Computed values

hydroxylated monoclinic HfO2(-111) surface (2.3 terminal OH/nm², 2.3 bridging OH/nm²), Si atom (bonded to 3 H, and to O of the surface) of intact adsorbed SiH3Cl, at a coverage of 0.76/nm²; r2SCAN+rVV10 (remark: partly dissociated, with a bond stretched by over 18%; at best metastable, as a reacted form is lower); distance from Si to its nearest bonded H neighbour 1.46 angstrom; maximum Si–H bond length 1.55 angstrom; distance from adsorbate Si to the bonded surface O atom 1.69 angstrom; Δz above the uppermost heavy atom of the adsorbate-free surface 0.6 angstrom
Ru(0001) with a (2×2) O adlayer at quarter-monolayer coverage in hcp hollows, band of the antisymmetric Ru-C stretch of CH bonded to two C and Ru (mixed with the skeletal bend at CH bonded to two C and Ru; 2 modes per cell) at the reacting site after the step RuCp2 → Ru(C5H5)* + C5H5*, cell area 1.0 nm²; r2SCAN+rVV10 (remark: the product may have lower forms); mean length of the bonds involved in the stretch 2.178 angstrom; longitudinal Cartesian force constant between the bonded atoms 5.9 eV/Å²; proportion of the band due to the named motion 66 %
slab of Ge(111) whose top-layer atoms are each capped with one H, etch step (*Ge)3Ge• + BCl3(g) → (*Ge)3GeCl + BCl2(g) (the dangling bond taking Cl from BCl3), 1.25 nm² surface cell; r2SCAN+rVV10; post-reaction outward dipole of the simulation cell minus that of the pre-reaction surface (any gas-phase product excluded) -0.18 e Å
amorphous Ga-Zn oxide (Ga:Zn = 2:1), Ga atom (bonded to 4 O; 3.37 Å from the defect) at interstitial H (charge +1; as a hydroxyl; nearest metals Ga at 2.4 Å, Ga at 2.6 Å, Zn at 2.6 Å, Ga at 2.6 Å and Zn at 3.2 Å); r2SCAN (remark: not checked against measurements; a learned potential made the glass; without the cell's charged background, about 0.2 eV higher per unit of positive charge; with the core hole its sign may differ); initial-state ΔBE(Ga 1s) vs. the Ga mean in the defect-free film 0.20 eV; initial-state ΔBE(Ga 1s) vs. the same atom without the defect 0.01 eV
monoclinic ZrO2 in P21/c, No. 14, Nb_Zr–Cl_O complex, charge 0, spin 1, on the O site with 3 Zr at a mean 2.09 Å, about C1 symmetry, nucleus: O with 2 Zr at 2.04 to 2.08 Å and 1 Nb at 2.16 Å, 2.16 Å from the atom with the most spin; HSE06; spin-up minus spin-down p occupation in the atom's PAW sphere 0.008 electrons
α-quartz SiO2, Sn_Si–Hf_Si complex, charge -1, spin 1/2, about C1 symmetry, nucleus: Hf with 4 O at 1.87 to 1.94 Å, part of the defect, 3.49 Å from the atom with the most spin; DD-PBE0 on HSE06 geometries (remark: a lower, rearranged state exists; the isotropic part lacks core polarization); isotropic component of the ¹⁷⁷Hf hyperfine tensor 5.87 MHz; ¹⁷⁷Hf anisotropic hyperfine parameter b (A∥ = a + 2b) 0.19 MHz
a regular Ge-Ge bond with added O near the interface of nitrided GeO2 on Ge(001), 1.1 Å into the Ge from interface 2; r2SCAN (remark: one site in one model; the defect moves or rebonds away from this site; not checked against measurements); energy of the passivation reaction with respect to free O2 molecules, for a Fermi level at the center of the Ge bandgap (negative values exothermic) -2.27 eV; passivation energy E_pass (H2O in, H2 out, negative = exothermic) at midgap Fermi level of Ge 0.21 eV
loss of one F atom from adsorbed CF2 to the Rh(100) surface, leaving CF* and F*; harmonic transition-state theory on rev-vdW-DF2 (remark: this method missed its lab check on barriers); base-10 logarithm of the forward reaction rate constant in s⁻¹ at 200 °C 9.6; base-10 logarithm of the forward reaction rate constant in s⁻¹ at 300 °C 10.1; base-10 logarithm of the forward reaction rate constant in s⁻¹ at 400 °C 10.5; lg(k_rev/s⁻¹) at 300 °C, site-normalised, unit coverages 2.0
O vacancy near the interface of SiO2 on the ±c polar faces of 4H-SiC, 3.1 Å into the amorphous SiO2 from interface 1, the Si face, (0001), of 4H-SiC against SiO2, total charge 0, reaction: Si-Si + a free H atom → Si• + H-Si, or a bridge of H; r2SCAN+rVV10 + transition-state theory with a kT/h prefactor (remark: one path at one site in one model; the reactants have a lower arrangement; not checked against measurements); order of magnitude, log10(k/s⁻¹), of the forward rate with zero-point vibrational energy correction at 125 °C 3.2; order of magnitude, log10(k/s⁻¹), of the forward rate with zero-point vibrational energy correction at 400 °C 7.4
clean Co(0001), O atom (in CO; bonded to C; one of 2 alike) of the adsorbed product of the step W(CO)5* → W(CO)4* + CO* (earlier: W(CO)6 dissociates at its bond to CO), at a coverage of 1.19/nm²; r2SCAN ΔSCF on r2SCAN+rVV10 geometries (remark: its lab check passed, but had no case like this; the product may have lower forms); binding energy of the O 1s photoemission line (zero at the Fermi level, calibrated using one measured line) 530.80 eV
slab of Si(111) whose top-layer atoms are each capped with one H, etch step (*Si)GeI3 + H2O(g) → *SiH + GeI3(OH)(g) (H2O breaking the last Ge-Si back bond), 1.15 nm² surface cell; transition-state theory on r2SCAN+rVV10 (remark: this method missed its lab check on barriers; a lower path may exist; a structure isn't fully relaxed); log10 of the reaction rate per free site in s⁻¹ from the gas phase at 1 Torr and 25 °C -30.4; log10 of the reaction rate per free site in s⁻¹ from the gas phase at 1 Torr and 250 °C -16.2; log10 of the reaction rate per free site in s⁻¹ from the gas phase at 1 Torr and 600 °C -8.5; log base 10 of the per-second reaction rate constant of the adsorbed species at 25 °C -25.7; log base 10 of the per-second reaction rate constant of the adsorbed species at 250 °C -10.0; log base 10 of the per-second reaction rate constant of the adsorbed species at 600 °C -1.7
one H2 molecule on free-standing single-layer 1H-MoTe2 with one Te atom removed from the top face, dissociated, chemisorbed; r2SCAN+rVV10 (remark: one such state, which may not be the lowest); total m_spin 0.00 μ_B